Simulation summary

At the PW91 level, PbCaSn2O6 in P4/mmm (remark: doubtful) shows a hole effective mass mh* harmonically averaged over directions of 1.748 m0. According to r2SCAN, a sheet of HgCl2 (corrosive sublimate) has a hole effective mass mh* harmonically averaged over directions of 1.379 m0. According to rSCAN, MgCd2ZnTe4 in P3m1 has a hole effective mass mh* harmonically averaged over directions of 0.301 m0. According to r2SCAN, Ba2TiSnO6 in P4/mmm (+3% uniaxial strain along [110]) (remark: doubtful) has a hole effective mass mh* harmonically averaged over directions of 1.270 m0. At the AM05 level, Cs5RbI6 in P2/m (remark: doubtful) shows a hole effective mass mh* harmonically averaged over directions of 1.054 m0. According to LDA, BaSrZr2O6 in Amm2 (-1.5% uniaxial strain along [010]) has a hole effective mass mh* harmonically averaged over directions of 1.305 m0. According to rVV10, In2GaAl2N5 in R3m has a hole effective mass mh* harmonically averaged over directions of 0.332 m0. According to r2SCAN, AlInGa4P4As2 in Cm (+1% biaxial strain in the (100) plane) has a hole effective mass mh* harmonically averaged over directions of 0.225 m0.